Task: estimate the harmonic transition-state theory on rev-vdW-DF2 result for NH3* → NH2* + H* on Ir(111) precovered with 9.7 O/nm² (1.03 nm² cell) (remark: this method missed its lab check on clean surfaces' barriers; the layer rearranges into a higher form than its reference, and a lower one may exist; the barrier may be too high, as the path starts above the reactants' lowest state; the search may have missed a lower arrangement of the layer).
Answer: log10 of the forward rate constant in s⁻¹ (200 °C) -5.1, log10 of the forward rate constant in s⁻¹ (300 °C) -2.0, log10 of the forward rate constant in s⁻¹ (400 °C) 0.3 and log10 of the backward rate constant in s⁻¹ (300 °C, per site at unit coverages) 10.4

Task: estimate the DFT (r2SCAN) result for F-43m BAs with [Te_As] = 1.1×10²¹ cm⁻³ (3.12% of As sites) (periodic array of neutral dopants, at the undoped r2SCAN lattice, no spin-orbit coupling) (remark: not checked against measurements).
Answer: number of free electrons per dopant 1

Task: estimate the binary-encounter-Bethe (BEB) theory on G0W0 levels//ωB97X-D3(BJ) result for gaseous Ta(GeH3)Cl4 (name: tetrachloro(germyl)tantalum) (remark: not checked against measurements).
Answer: total electron-impact ionization cross section at 70 eV 22.9 Å², total electron-impact ionization cross section at 100 eV 21.7 Å², total electron-impact ionization cross section at 200 eV 16.5 Å², total electron-impact ionization cross section at 500 eV 9.40 Å² and total electron-impact ionization cross section at 1000 eV 5.62 Å²

Q: What does ωB97M-V//ωB97X-D3(BJ) give for the gas-phase dissociative ionization e⁻ + RuH(hfac)(CO)2 → Ru(hfac)(CO)2⁺ + H + 2 e⁻ (hfac: hexafluoroacetylacetonato) (remark: not checked against measurements)?
A: The thermochemical threshold energy at 0 K is 11.16 eV.

Q: What does DFT (r2SCAN) give for MgZnO2, Pmc2₁ phase, with 12.5% of Zn replaced by Ce (2.6 × 10^21 cm^-3) (ordered alloy, periodic array of neutral dopants, at the undoped r2SCAN lattice, no spin-orbit coupling) (remark: not checked against measurements; the band is ill-defined, so it's taken as rigid; dopant states pin the Fermi level, so the carrier count is an estimate)?
A: The Fermi level above the conduction band edge is 1.352 eV.

Q: What does r2SCAN+rVV10//rev-vdW-DF2 give for the reaction N2H4* → 2 NH2* on Ru(10-15) precovered with 2.2 tmm per nm² (1.35 nm² cell, tmm: trimethylenemethane) (remark: the same calculation in rev-vdW-DF2 missed its lab check on clean surfaces' barriers; the layer rearranges into a lower form than its reference; the layer has a lower arrangement that the search missed; counts from the reactant's rearranged layer; the search may have missed a lower arrangement of the layer)?
A: The activation barrier from the adsorbed reactant is 0.56 eV.

Task: estimate the r2SCAN on r2SCAN+rVV10 geometries result for the reaction B-O + HCl → B-Cl + H-O of one molecule with one B-O bond in borosilicate glass with an atomic ratio B:Si = 4:15 (modeled as Si30B8O72) (at one 1.36 Å bond picked as typical, with the attacked B bonded to 3 O, and the leaving O to 1 B and 1 Si at an angle of 143° to the bond) (remark: not checked against measurements; the glass is a bond-switching model).
Answer: energy of the molecule beside the bond before it reacts (relative to the free gas and the empty glass) 0.16 eV

Q: What does DFT (r2SCAN) give for an O atom (bonded to 2 Ga and 1 Zn; 3.06 Å from the defect) at interstitial H (charge +1; as a hydroxyl; nearest metals Ga at 2.3 Å, Zn at 2.3 Å, Ga at 2.7 Å, Ga at 3.0 Å and Ga at 3.6 Å) in amorphous Ga-Zn oxide (Ga:Zn = 5:1) (remark: not checked against measurements; a learned potential made the glass; without the cell's charged background, about 0.2 eV higher per unit of positive charge; with the core hole its sign may differ)?
A: The initial-state O 1s binding-energy shift (relative to its element's mean in the defect-free film) is -0.13 eV and the initial-state O 1s binding-energy shift (relative to the same atom without the defect) is -0.18 eV.

Q: What does DFT (PBEsol) give for perovskite BaTiO3 with 2 Sr for Ba and 2 Zr for Ti in 8 formula units (one quasi-random cell, stress-free, space group Cm, pseudocubic axes a ≤ b ≤ c) (remark: not checked against measurements; includes local shifts around the defects)?
A: The mean polar displacement of Ti along a is 0.068 Å, the mean polar displacement of Ti along b is 0.068 Å and the mean polar displacement of Ti along c is 0.180 Å.

Q: What does r2SCAN ΔSCF on r2SCAN+rVV10 geometries give for a surface Al atom (bonded to 5 O; 2.4 Å below the adsorbate-free surface's top heavy atom) beside intact adsorbed acetic acid on bare amorphous Al2O3 (coverage 0.90 per nm²) (remark: one small patch, and a learned potential made the glass; its calibration, in a metal, may not carry over; at best metastable, as a reacted form is lower)?
A: The core-level Al 2p3/2 binding energy (from the vacuum level of the adsorbate-free surface, calibrated to one measured line) is 80.19 eV.

Task: estimate the rev-vdW-DF2 result for the reaction 5 Ni2Al3(s) + Ni(Me-amd)2(g) → 11 NiAl(s) + 4 AlN(s) + 7/2 C(s) + 9/2 CH4(g) (Me-amd: N,N'-dimethylacetamidinate) (remark: this method missed its lab check, putting depositions too far uphill).
Answer: electronic reaction energy -14.89 eV, reaction free energy with each gas at 1 bar (200 °C) -16.93 eV, reaction free energy with each gas at 1 bar (300 °C) -17.27 eV and reaction free energy with each gas at 1 bar (400 °C) -17.59 eV

Task: estimate the DD-PBE0 on HSE06 geometries result for a defect pair of the Al vacancy and Mg at the Al position in w-AlN (charge 0, spin 1, about Cs symmetry, nucleus: Al with 4 N at 1.85 to 1.90 Å, 4.65 Å from the atom with the most spin, mean of 2 alike) (remark: the ground state is unsure; may be spin-contaminated; the isotropic part lacks core polarization).
Answer: isotropic ²⁷Al hyperfine coupling a 14.7 MHz and axial ²⁷Al hyperfine coupling b (A∥ = a + 2b) -0.78 MHz

Task: estimate the hybrid DFT (HSE06) result for a defect pair of the O vacancy and W at the Hf position in monoclinic HfO2 in P21/c (charge 0, spin 1, on the O site with 4 Hf at a mean 2.20 Å, about C1 symmetry, nucleus: O with 2 Hf at 2.04 to 2.10 Å and 1 W at 2.06 Å, 2.06 Å from the atom with the most spin).
Answer: principal ¹⁷O hyperfine value (smallest in size) 2.51 MHz, principal ¹⁷O hyperfine value (middle in size) -5.01 MHz, principal ¹⁷O hyperfine value (largest in size) 7.19 MHz and core-polarization part of the isotropic ¹⁷O hyperfine coupling 2.87 MHz

Task: estimate the rev-vdW-DF2 result for Cl_1 on clean RuO2(110) (remark: the same calculation in r2SCAN+rVV10 missed its lab check on barriers).
Answer: hopping diffusion barrier in the easiest direction 0.457 eV

Task: estimate the r2SCAN on HSE06 geometries result for vanadium at the Hf position in hafnon (HfSiO4) (charge -1, spin 1, about Cs symmetry).
Answer: net spin on all the Hf atoms 0.01 electrons, net spin on all the O atoms 0.09 electrons, net spin on all the Si atoms 0.01 electrons and net spin on all the V atoms 1.89 electrons

Q: What does DLPNO-CCSD(T)/CBS//B3LYP-D4 plus ωB97M-V/SMD solvation give for the cleavage of the Si–Si bond in the Si cluster model SiH(SiH3)2-SiH3 by HF in water (2 further explicit waters, etchant at 1 mol/L, direct path with no adduct) (remark: this method missed its lab check; the change with temperature is unreliable)?
A: The log10 of the Eyring rate per bond in s⁻¹ (80 °C, 1 mol/L of etchant) is -11.4.